First-principles data

P-4m2 Ga2AsP(100) [zincblende (110)] on Pnnm RuP2(010) by r2SCAN+rVV10 with HSE06 band edges -> hole barrier from the film into the substrate -0.0284 eV, electron barrier from the substrate into the film 0.685 eV